Simulation summary

[r2SCAN-D4//ωB97X-D3(BJ)] gas-phase dissociation TaCpCl4 → TaCpCl3 + Cl (remark: not checked against measurements): 0 K bond dissociation energy = 3.40 eV
[r2SCAN-D4//ωB97X-D3(BJ)] vapor-phase elimination of atomic H from CF₃SH to give CF₃S, parent molecule: trifluoromethanethiol (remark: not checked against measurements): 0 K bond dissociation energy = 3.74 eV
[PBE0-D3(BJ)//ωB97X-D3(BJ)] gas-phase dissociation IrMeCl3 → IrCl3 + CH3 (remark: not checked against measurements): 0 K bond dissociation energy = 2.26 eV
[r2SCAN-D4//ωB97X-D3(BJ)] the gas-phase dissociation BH(OiPr) → B(OiPr) + H (remark: not checked against measurements): 0 K bond dissociation energy = 2.62 eV
[PBE0-D3(BJ)//ωB97X-D3(BJ)] vapor-phase elimination of atomic Cl from TaOCl₂ to give TaOCl (remark: not checked against measurements; a ground state's spin is unsure; lacks the spin-orbit correction): 0 K bond dissociation energy = 5.36 eV
[ωB97M-V//ωB97X-D3(BJ)] the gas-phase dissociation RhF(CO)2 → RhF(CO) + CO (remark: not checked against measurements; a ground state's spin is unsure): 0 K bond dissociation energy = 1.64 eV
[ωB97M-V//ωB97X-D3(BJ)] gas-phase dissociation SiF3(OMe) → SiF2(OMe) + F (remark: not checked against measurements): 0 K bond dissociation energy = 7.05 eV
[ωB97M-V//ωB97X-D3(BJ)] gas-phase dissociation IrCp(CO)2 → IrCp(CO) + CO (remark: not checked against measurements; a ground state's spin is unsure): 0 K bond dissociation energy = 2.82 eV
[r2SCAN-D4//ωB97X-D3(BJ)] gas-phase dissociation GeMeBr → GeMe + Br (remark: not checked against measurements): 0 K bond dissociation energy = 3.64 eV
[PBE0-D3(BJ)//ωB97X-D3(BJ)] gas-phase dissociation MoMeF2 → MoF2 + CH3 (remark: not checked against measurements): 0 K bond dissociation energy = 2.61 eV
[B2GP-PLYP-D3(BJ)//ωB97X-D3(BJ)] vapor-phase elimination of atomic F from SiFI₂ to give SiI₂ (remark: not checked against measurements): 0 K bond dissociation energy = 4.70 eV
[PBE0-D3(BJ)//ωB97X-D3(BJ)] gas-phase dissociation AlMe2(NEt2) → AlMe(NEt2) + CH3 (remark: not checked against measurements): 0 K bond dissociation energy = 3.42 eV
[B2GP-PLYP-D3(BJ)//ωB97X-D3(BJ)] vapor-phase elimination of atomic Cl from ScCl₃(NH₃) to give ScCl₂(NH₃) (remark: not checked against measurements): 0 K bond dissociation energy = 5.38 eV
[PBE0-D3(BJ)//ωB97X-D3(BJ)] reaction SnCl₄(NH₃)(g) → SnCl₄(g) + NH₃(g) (remark: not checked against measurements): 0 K bond dissociation energy = 0.63 eV
[CCSD(T)//ωB97X-D3(BJ)] gas-phase dissociation TiMeCl → TiMe + Cl (remark: not checked against measurements): 0 K bond dissociation energy = 5.07 eV
[PBE0-D3(BJ)//ωB97X-D3(BJ)] gas-phase dissociation MoCpCl → MoCp + Cl (remark: not checked against measurements): 0 K bond dissociation energy = 5.28 eV
[ωB97M-V//ωB97X-D3(BJ)] gas-phase dissociation Rh(EtCp)(C2H4) → Rh(C2H4) + EtCp (remark: not checked against measurements): 0 K bond dissociation energy = 3.16 eV
[CCSD(T)//ωB97X-D3(BJ)] the gas-phase dissociation AlH(OMe)2 → AlH(OMe) + OCH3 (remark: not checked against measurements): 0 K bond dissociation energy = 5.00 eV
[r2SCAN-D4//ωB97X-D3(BJ)] the gas-phase dissociation Mo(Me-amd)2 → Mo(Me-amd) + Me-amd, Me-amd: N,N'-dimethylacetamidinato (remark: not checked against measurements): 0 K bond dissociation energy = 4.53 eV
[B2GP-PLYP-D3(BJ)//ωB97X-D3(BJ)] gas-phase dissociation MoF5(SMe) → MoF5 + SMe (remark: not checked against measurements): 0 K bond dissociation energy = 1.62 eV
[ωB97M-V//ωB97X-D3(BJ)] reaction Ir(OH)₃(g) → Ir(OH)₂(g) + OH(g) (remark: not checked against measurements; a ground state's spin is unsure; spin-contaminated): 0 K bond dissociation energy = 3.15 eV
[r2SCAN-D4//ωB97X-D3(BJ)] the gas-phase dissociation GaCl(OH)2 → GaCl(OH) + OH (remark: not checked against measurements): 0 K bond dissociation energy = 4.12 eV
[B2GP-PLYP-D3(BJ)//ωB97X-D3(BJ)] the gas-phase dissociation Cu(OtBu) → Cu + OtBu (remark: not checked against measurements): 0 K bond dissociation energy = 2.71 eV
[r2SCAN-D4//ωB97X-D3(BJ)] gas-phase dissociation Al(nPr)Cl2 → AlCl2 + nPr (remark: not checked against measurements): 0 K bond dissociation energy = 3.07 eV
[ωB97M-V//ωB97X-D3(BJ)] gas-phase dissociation RuCpEt(CO) → RuCp(CO) + C2H5 (remark: not checked against measurements): 0 K bond dissociation energy = 2.96 eV
[ωB97M-V//ωB97X-D3(BJ)] gas-phase dissociation SnMeCl → SnCl + CH3 (remark: not checked against measurements): 0 K bond dissociation energy = 2.37 eV
[CCSD(T)//ωB97X-D3(BJ)] vapor-phase elimination of atomic I from NiI(NH₂) to give Ni(NH₂) (remark: not checked against measurements; spin-contaminated): 0 K bond dissociation energy = 2.94 eV
[CCSD(T)//ωB97X-D3(BJ)] the gas-phase dissociation SiMe2(NEt2) → SiMe2 + NEt2 (remark: not checked against measurements): 0 K bond dissociation energy = 2.89 eV
[B2GP-PLYP-D3(BJ)//ωB97X-D3(BJ)] vapor-phase elimination of atomic Br from CCl₂Br to give CCl₂ (remark: not checked against measurements): 0 K bond dissociation energy = 2.27 eV
[B2GP-PLYP-D3(BJ)//ωB97X-D3(BJ)] vapor-phase elimination of atomic H from PH(OH) to give P(OH) (remark: not checked against measurements): 0 K bond dissociation energy = 3.03 eV
[B2GP-PLYP-D3(BJ)//ωB97X-D3(BJ)] vapor-phase elimination of atomic Cl from SnCl₃(NC₄H₈) to give SnCl₂(NC₄H₈), ligand: pyrrolidino (remark: not checked against measurements): 0 K bond dissociation energy = 3.11 eV
[B2GP-PLYP-D3(BJ)//ωB97X-D3(BJ)] gas-phase dissociation Ru(C6H6)(cod) → Ru(cod) + C6H6, cod: 1,5-cyclooctadiene (remark: not checked against measurements): 0 K bond dissociation energy = 2.84 eV